Crystal  Symmetry  Functional  evGW0 direct band gap [eV]  measured
rhombohedral Zn3TeO6  R3, no. 146  evGW0 from PBE  3.86  -
rhombohedral CsICl2  R-3m, no. 166  evGW0 from r²SCAN  5.39  -
cubic CsAu  Pm-3m, no. 221  evGW0 from PBE  2.92  -
tetragonal HgZnSiTe4  I-4, no. 82  evGW0 from r²SCAN  1.86  -
tetragonal Li2MgBr4  I-42m, no. 121  evGW0 from r²SCAN  7.87  -
RhBO3  R-3c  evGW0 from r²SCAN  3.11  -
alpha-CsSnBr3  -  evGW0 from PBE  1.00  -
rock salt BaO  Fm-3m, no. 225  evGW0 from PBE  4.01  smallest direct gap = 3.98 eV (NaCl type, single crystal, 2 K, direct gap at X point)
trigonal AgCdScI6  P312, no. 149  evGW0 from PBE  2.96  -
Li2ZnGeTe4  I-4  evGW0 from PBE  2.44  -